TaNbO4 [P-421m]
functional: DFT-LDA
computed band gap: 0.00 eV